First-principles data

a-InGaZnO (In:Ga:Zn = 1:4:1), Ga atom (bonded to 4 O at 1.83 to 1.91 Å) (the highest in coupling of 3 such), pristine structure from quench run 8 by LAK on r2SCAN geometries (remark: such values missed their lab check; a learned potential made the glass) → nuclear quadrupole coupling constant C_Q of ⁷¹Ga 12.0 MHz
amorphous gallium zinc oxide with an atomic Ga:Zn ratio of 5:1, Ga atom (bonded to 4 O; 3.85 Å from the defect) at interstitial H (charge -1; as H on metal; nearest metals Ga at 1.6 Å, Ga at 2.3 Å, Ga at 2.8 Å, Ga at 2.9 Å and Zn at 3.0 Å) by LAK on r2SCAN geometries (remark: such values missed their lab check; a learned potential made the glass; usually not the lowest form at this charge) → nuclear quadrupole coupling constant C_Q of ⁷¹Ga 25.6 MHz